Calculated properties

When DyTe₂Tl [R-3m] is calculated with r2SCAN meta-GGA, the mass density is 7.43 g/cm3 and the energy above the convex hull of competing phases is -57 meV atom⁻¹. In experiments on it, the density is 7.39 g/cm³ (α-NaFeO2 type, X-ray density).
When alpha-strontium orthophosphate is calculated with r2SCAN meta-GGA, the mass density is 4.52 g/cm3, the energy above the convex hull of competing phases is -48 meV atom⁻¹ and the cohesive energy per atom is 5.84 eV per atom. When it is measured, the density is 4.53 g/cm³ (trigonal).
When CdSSeZn [R3m] is calculated with r2SCAN meta-GGA, the mass density is 4.99 g/cm3, the energy above the convex hull of competing phases is 39 meV atom⁻¹ and the cohesive energy per atom is 2.84 eV per atom.
We ran r2SCAN meta-GGA on CeCoZn2 [Cmcm] and found that its mass density is 8.24 g/cm3, its energy above the convex hull of competing phases is 192 meV atom⁻¹, its cohesive energy per atom is 3.06 eV per atom and its DOS at the Fermi level is 0.85 per eV per atom.
We ran r2SCAN+U on TlCu5V3O13 [P-1] and found that its mass density is 5.47 g/cm3 and its energy above the convex hull of competing phases is 3 meV atom⁻¹.
When KTe₃V₂ [P2₁/m] is calculated with r2SCAN+rVV10, the mass density is 5.00 g/cm3, the energy above the convex hull of competing phases is 49 meV atom⁻¹ and the cohesive energy per atom is 3.76 eV per atom.
We ran HSE06+D3 on GeScTe₄ [Cmc2₁] and found that its mass density is 6.44 g/cm3 and its energy above the convex hull of competing phases is 48 meV atom⁻¹.
We ran r2SCAN meta-GGA on ruthenium(IV) oxide [P4₂/mnm] and found that its mass density is 7.03 g/cm3, its energy above the convex hull of competing phases is -208 meV atom⁻¹, its cohesive energy per atom is 5.19 eV per atom and its DOS at the Fermi level is 0.38 per eV per atom. When it is measured, the density is 6970 kg/m³ (tetragonal, 298 K) and the cohesive energy is 5.02 eV per atom (heats of formation).
When C₂NbZr [I4₁/amd] is calculated with r2SCAN meta-GGA, the mass density is 7.15 g/cm3, the energy above the convex hull of competing phases is 19 meV atom⁻¹, the cohesive energy per atom is 7.66 eV per atom and the DOS at the Fermi level is 0.28 per eV per atom.
When chalcopyrite ZnGeP2 [I-42d] is calculated with r2SCAN meta-GGA, the mass density is 4.17 g/cm3, the energy above the convex hull of competing phases is -42 meV atom⁻¹ and the cohesive energy per atom is 3.32 eV per atom. Experiment gives it a density of 4.17 g/cm³ (chalcopyrite).
We ran r2SCAN meta-GGA on AgGaMg₂S₄ [Pmn2₁] and found that its mass density is 3.32 g/cm3, its energy above the convex hull of competing phases is 11 meV atom⁻¹ and its cohesive energy per atom is 3.76 eV per atom.
We ran r2SCAN+U on Fe₇O₁₅Ti₃ [Cc] and found that its mass density is 4.95 g/cm3 and its energy above the convex hull of competing phases is 30 meV atom⁻¹.
We ran r2SCAN meta-GGA on Ag₂F₆Ir [C2/m] and found that its mass density is 6.53 g/cm3, its energy above the convex hull of competing phases is -22 meV atom⁻¹ and its cohesive energy per atom is 3.51 eV per atom.
We ran r2SCAN meta-GGA on CdPb₃Zr₅ [P6₃/mcm] and found that its mass density is 9.66 g/cm3, its energy above the convex hull of competing phases is -10 meV atom⁻¹, its cohesive energy per atom is 4.57 eV per atom and its DOS at the Fermi level is 0.66 per eV per atom.
We ran r2SCAN meta-GGA on O₅Sn₂Sr [Pbam] and found that its mass density is 6.02 g/cm3, its energy above the convex hull of competing phases is 17 meV atom⁻¹ and its cohesive energy per atom is 5.05 eV per atom.
When GaLiY₃ [Cmcm] is calculated with r2SCAN meta-GGA, the mass density is 4.43 g/cm3, the energy above the convex hull of competing phases is 40 meV atom⁻¹, the cohesive energy per atom is 3.64 eV per atom and the DOS at the Fermi level is 0.72 per eV per atom.
We ran r2SCAN meta-GGA on DyMn₂Si₂ [I4/mmm] and found that its mass density is 6.94 g/cm3, its energy above the convex hull of competing phases is -55 meV atom⁻¹ and its DOS at the Fermi level is 0.38 per eV per atom.
When CoCrGe [P6₃/mmc] is calculated with r2SCAN meta-GGA, the mass density is 8.14 g/cm3, the energy above the convex hull of competing phases is 41 meV atom⁻¹, the cohesive energy per atom is 4.11 eV per atom and the DOS at the Fermi level is 0.73 per eV per atom.
When Sc2ReSi2 [C2/m] is calculated with r2SCAN meta-GGA, the mass density is 6.28 g/cm3, the energy above the convex hull of competing phases is 37 meV atom⁻¹, the cohesive energy per atom is 5.71 eV per atom and the DOS at the Fermi level is 0.45 per eV per atom.
When O₆SbTlW [Ima2] is calculated with r2SCAN+rVV10, the mass density is 7.43 g/cm3, the energy above the convex hull of competing phases is -33 meV atom⁻¹ and the cohesive energy per atom is 5.27 eV per atom.
We ran r2SCAN+rVV10 on silver aluminium sulfide [P3m1] and found that its mass density is 4.56 g/cm3, its energy above the convex hull of competing phases is 53 meV atom⁻¹ and its cohesive energy per atom is 4.11 eV per atom. As measured, AgAlS2 (chalcopyrite, I-42d) has a density of 3.94 g/cm³.
When Ga₃Y [Pm-3m] is calculated with r2SCAN meta-GGA, the mass density is 6.45 g/cm3, the energy above the convex hull of competing phases is 53 meV atom⁻¹, the cohesive energy per atom is 3.70 eV per atom and the DOS at the Fermi level is 0.43 per eV per atom.
When InSbTe₃ [R3m] is calculated with r2SCAN+rVV10, the mass density is 6.40 g/cm3, the energy above the convex hull of competing phases is 15 meV atom⁻¹ and the cohesive energy per atom is 2.85 eV per atom.
When HgI₃Li [Cmc2₁] is calculated with r2SCAN+rVV10, the mass density is 5.63 g/cm3, the energy above the convex hull of competing phases is 4 meV atom⁻¹ and the cohesive energy per atom is 2.09 eV per atom.
We ran r2SCAN meta-GGA on Ca4SiO6 [R-3c] and found that its mass density is 3.62 g/cm3, its energy above the convex hull of competing phases is 166 meV atom⁻¹ and its cohesive energy per atom is 5.84 eV per atom.
We ran r2SCAN+U on CrK₂O₃ [Cmc2₁] and found that its mass density is 2.72 g/cm3 and its energy above the convex hull of competing phases is 62 meV atom⁻¹.
When Al₂ZnZr [P4/mmm] is calculated with r2SCAN meta-GGA, the mass density is 5.23 g/cm3, the energy above the convex hull of competing phases is -15 meV atom⁻¹, the cohesive energy per atom is 4.10 eV per atom and the DOS at the Fermi level is 0.23 per eV per atom.
When LaSe₂Tl [R-3m] is calculated with r2SCAN+rVV10, the mass density is 6.57 g/cm3, the energy above the convex hull of competing phases is -4 meV atom⁻¹ and the cohesive energy per atom is 4.64 eV per atom.
We ran r2SCAN meta-GGA on Co₂NiV [R-3m] and found that its mass density is 8.69 g/cm3, its energy above the convex hull of competing phases is 14 meV atom⁻¹, its cohesive energy per atom is 4.81 eV per atom and its DOS at the Fermi level is 0.61 per eV per atom.
When tungsten aluminum boride MAB phase is calculated with r2SCAN meta-GGA, the mass density is 10.64 g/cm3, the energy above the convex hull of competing phases is -20 meV atom⁻¹, the cohesive energy per atom is 6.24 eV per atom and the DOS at the Fermi level is 0.19 per eV per atom.
We ran r2SCAN+rVV10 on NiVTe2 [Pmna] and found that its mass density is 6.92 g/cm3, its energy above the convex hull of competing phases is 13 meV atom⁻¹, its cohesive energy per atom is 4.12 eV per atom and its DOS at the Fermi level is 0.20 per eV per atom.
We ran r2SCAN+rVV10 on In2PbSe [I-42d] and found that its mass density is 6.32 g/cm3, its energy above the convex hull of competing phases is 133 meV atom⁻¹, its cohesive energy per atom is 2.98 eV per atom and its DOS at the Fermi level is 0.02 per eV per atom.